DFT results

## perovskite LuGaO3 in Pnma, No. 62, (100) face, film thickness 5.5 Å
SOGGA results
EA: 3.2 eV

## Pb2SSe in I41/amd, (110) surface, 10.6 Å film
r2SCAN results
EA: 4.2 eV

## Pb2CdTe3 in Immm, No. 71, (001) face, film thickness 13.2 Å
r2SCAN+rVV10 results
EA: 3.9 eV

## Fr4OCl2 in I4/mmm, No. 139, (100) face, film thickness 14.5 Å
r2SCAN+D4 results
EA: 1.4 eV

## magnesium cyanamide (MgCN2) in I-42d, No. 122, (110) face, film thickness 6.3 Å
r2SCAN results
EA: 1.8 eV

## HfSeTe in Pm, No. 6, two-dimensional (2D) nanosheet, layer count 1
r2SCAN+D3(BJ) results
EA: 4.9 eV

## Hf2SnS4Se2 in Cm, No. 8, two-dimensional (2D) nanosheet, layer count 1
mTASK results
remark: doubtful
EA: 4.9 eV

## nickel diselenide (NiSe2), two-dimensional (2D) nanosheet
r2SCAN+SOC results
EA: 4.9 eV

## zinc(II) selenide (ZnSe) in R3m, No. 160, (11-20) face, film thickness 9.9 Å
HSE06 results
EA: 3.5 eV
lab value: ZnSe (F-43m): electron affinity = 3.9 eV

## La2Pt2SbP in P3m1, (11-20) surface, 6.6 Å film
r2SCAN results
EA: 3.6 eV

## Zn5S2SeTe2 in Cm, (010) surface, 4.0 Å film
HSE06 results
EA: 2.8 eV

## Ce2N2Se in P-3m1, No. 164, (10-11) face, film thickness 15.1 Å
PBEsol results
EA: 1.9 eV

## Ga2PSb in P3m1, No. 156, (11-20) face, film thickness 10.2 Å
HSE12+SOC results
EA: 3.6 eV

## In2AlNAs2 in I-4m2, (100) surface, 4.0 Å film
r2SCAN+D3(BJ) results
EA: 4.2 eV

## B4P2AsSb in R3m, No. 160, (11-20) face, film thickness 6.7 Å
HISS results
EA: 4.5 eV

## Ba2Se3 in P-1, No. 2, (010) face, film thickness 4.9 Å
r2SCAN results
EA: 2.0 eV

## lanthanum ytterbium oxide perovskite, (100) face, film thickness 12.0 Å
N12 results
remark: 4f levels left out
EA: 1.8 eV

## InGa3PAs3 in P1, (010) surface, 4.0 Å film
HSEsol results
EA: 3.5 eV

## CaBi2O4 in C2/m, (001) surface, 12.2 Å film
HSE06 results
EA: 3.0 eV

## SrTcO3, slab cut parallel to the (110) plane, ~10 Å thick, indexed on the ordered crystal's axes, outermost O replaced by S
WC results
EA: 3.7 eV

## BeZnGe2As4 in I-4, No. 82, (100) face, film thickness 8.3 Å
r2SCAN results
EA: 4.7 eV

## gallium(III) phosphide (GaP) in P4_2/mnm, No. 136, (001) face, film thickness 3.8 Å
SCAN+rVV10 results
EA: 3.7 eV
lab value: GaP (cubic, F-43m): electron affinity = 4 eV

## AlB5N6 in C2, No. 5, (100) face, film thickness 4.0 Å
r2SCAN+rVV10 results
EA: 6.0 eV

## TlAsTe2 in R3m, No. 160, (11-20) face, film thickness 4.2 Å
optB88-vdW results
EA: 3.8 eV